First-principles data

[HSE06 at r2SCAN's lattice] CdTe (cadmium telluride), P(Te)–P(Te) complex, q = +2, point group C1: bond length r(P–P) in the defect center (64-site supercell, one k point) = 2.211 Å